MEAM (force field) gives Fe3Co2 (P-3m1, No. 164) (-3% biaxial strain in the (0001) plane) an E_strain of 29.04 meV per atom and an average in-plane stress (tensile positive) of -12.42 GPa.

PET-OMat-S (machine-learned potential) gives MnCuCo4Sn2 (P4/mmm, No. 123) (+0.75% biaxial strain in the (001) plane) an E_strain of 0.325 meV per atom and an average in-plane stress (tensile positive) of 0.551 GPa.

DFT (PBEsol) predicts that Fe2TeSeS2 (Pm, No. 6) (+3% biaxial strain in the (100) plane) has an E_strain of 22.32 meV per atom and an average in-plane stress (tensile positive) of 7.464 GPa.

PET-OMAD-S (machine-learned potential) gives Cu4AgAl5 (P4/mmm, No. 123) (+2.4% uniaxial strain along [110], other dimensions held) an E_strain of 5.055 meV per atom and a σ_uniaxial (tensile > 0) of 4.598 GPa.

PET-OMat-S (machine-learned potential) predicts that KCO2H (Cmcm) (+2% biaxial strain in the (100) plane, other dimensions held) has an E_strain of 1.364 meV per atom and an average in-plane stress (tensile positive) of 0.711 GPa.

PET-MAD-S 1.6 (machine-learned potential) predicts that Ba6MoWO12 (R-3, No. 148) (-2% biaxial strain in the (10-10) plane) has an E_strain of 5.855 meV per atom and an average in-plane stress (tensile positive) of -2.543 GPa.

r2SCAN meta-GGA predicts that 27H-SiC (P3m1, No. 156) (+1% biaxial strain in the (0001) plane, other dimensions held) (remark: doubtful: two programs disagree under PBEsol) has an E_strain of 3.986 meV per atom.

MACE-MPA-0 (machine-learned potential) predicts that LaRhSi2 (Cmcm, No. 63) (+1% uniaxial strain along [010]) has an E_strain of 0.782 meV per atom and a σ_uniaxial (tensile > 0) of 1.296 GPa.

AM05 gives alpha-Li3N (+1% biaxial strain in the (0001) plane) an E_strain of 0.927 meV per atom and an average in-plane stress (tensile positive) of 1.447 GPa.

MACE-MPA-0 (machine-learned potential) gives alpha-CsPbCl3 (-3% biaxial strain in the (001) plane, other dimensions held) an E_strain of 13.32 meV per atom and an average in-plane stress (tensile positive) of -2.039 GPa.

CHGNet 0.3.0 (machine-learned potential) predicts that NaLiMgZrSe4 (P2/m, No. 10) (-1.5% uniaxial strain along [100]) has an E_strain of 0.556 meV per atom and a σ_uniaxial (tensile > 0) of -0.537 GPa.

rigid-ion Morse (force field) gives Mg2ZrTiO6 (R3, No. 146) (+3% biaxial strain in the (11-20) plane) an E_strain of 19.82 meV per atom and an average in-plane stress (tensile positive) of 9.205 GPa.

GFN1-xTB (tight binding) predicts that Al4As3Sb (R3m) (+2% uniaxial strain along [0001]) has an E_strain of 2.633 meV per atom and a σ_uniaxial (tensile > 0) of 1.856 GPa.

Stillinger-Weber (force field) predicts that CdHgZn2Te4 (Pm, No. 6) (+1.2% biaxial strain in the (001) plane) has an E_strain of 2.149 meV per atom and an average in-plane stress (tensile positive) of 0.910 GPa.

r2SCAN+rVV10 predicts that TiMoSe2Te2 (P3m1, No. 156) (+2.4% biaxial strain in the (0001) plane, other dimensions held) has an E_strain of 13.21 meV per atom and an average in-plane stress (tensile positive) of 3.659 GPa.

PET-MAD-S 1.6 (machine-learned potential) predicts that RuCu3Al3 (R3m, No. 160) (+1% uniaxial strain along [11-20]) has an E_strain of 0.463 meV per atom and a σ_uniaxial (tensile > 0) of 1.099 GPa.

PET-MAD-S 1.6 (machine-learned potential) gives ZnGaAsS (R3m, No. 160) (-0.8% biaxial strain in the (0001) plane) an E_strain of 1.328 meV per atom and an average in-plane stress (tensile positive) of -1.237 GPa.

r2SCAN meta-GGA gives Ca3GeO5 (P-43m, No. 215) (-1% biaxial strain in the (001) plane) an E_strain of 1.008 meV per atom and an average in-plane stress (tensile positive) of -0.981 GPa.

rigid-ion Morse (force field) gives Ruddlesden-Popper Ba2ZrO4 (+1.5% shear strain between [001] and [100]) an E_strain of 0.355 meV per atom and a shearing stress of 0.445 GPa.

MACE-MPA-0 (machine-learned potential) predicts that Fe5PtCoNi3 (P4mm, No. 99) (+0.8% biaxial strain in the (001) plane) has an E_strain of 0.706 meV per atom and an average in-plane stress (tensile positive) of 1.144 GPa.

PET-MAD-S 1.6 (machine-learned potential) gives MgHf3N4 (I4/mmm, No. 139) (+1.5% uniaxial strain along [001]) an E_strain of 3.589 meV per atom and a σ_uniaxial (tensile > 0) of 6.509 GPa.

HSE06 hybrid DFT predicts that C38-type MnAlGe (+0.5% uniaxial strain along [100]) (remark: doubtful) has an E_strain of 0.162 meV per atom and a σ_uniaxial (tensile > 0) of 0.534 GPa.

PET-OMAD-S (machine-learned potential) gives Hf2Ti2In (Pmmm) (-1% biaxial strain in the (001) plane) an E_strain of 1.715 meV per atom and an average in-plane stress (tensile positive) of -1.373 GPa.

r2SCAN meta-GGA gives Cd2ZnS2Te (P3m1, No. 156) (-0.75% uniaxial strain along [1-100]) an E_strain of 0.290 meV per atom and a σ_uniaxial (tensile > 0) of -0.357 GPa.

r2SCAN meta-GGA predicts that InF3 (R-3c, No. 167) (-3% biaxial strain in the (0001) plane, other dimensions held) (remark: doubtful: the pseudopotential, basis or grid may have caused an error) has an E_strain of 6.232 meV per atom and an average in-plane stress (tensile positive) of -1.731 GPa.

DFT (PBEsol) predicts that post-perovskite CaPtO3 (+1.5% shear strain between [100] and [010]) has an E_strain of 0.688 meV per atom and a shearing stress of 1.291 GPa.

PET-OMat-S (machine-learned potential) predicts that wurtzite CdO (-2% uniaxial strain along [11-20]) has an E_strain of 1.404 meV per atom and a σ_uniaxial (tensile > 0) of -1.339 GPa.

DFT (PBEsol) gives BaSrCo4P8 (P4/mmm) (+2% biaxial strain in the (001) plane) (remark: doubtful) an E_strain of 8.634 meV per atom.

DFT (PBEsol) gives a two-dimensional crystal of Pb2SSe (-1.6% biaxial strain in its plane) an E_strain of 6.470 meV per atom and a mean in-plane 2D stress (positive = tensile) of -1.453 N/m.

r2SCAN meta-GGA gives MgScAlTe4 (I-4, No. 82) (-0.5% uniaxial strain along [110]) an E_strain of 0.108 meV per atom and a σ_uniaxial (tensile > 0) of -0.191 GPa.

rVV10 predicts that C4H5N3O5 (P-1) (-0.75% biaxial strain in the (001) plane) has an E_strain of 0.179 meV per atom and an average in-plane stress (tensile positive) of -0.320 GPa.

r2SCAN meta-GGA predicts that In3B2SbAs4 (Imm2, No. 44) (-3.6% uniaxial strain along [100], other dimensions held) (remark: doubtful) has an E_strain of 8.994 meV per atom.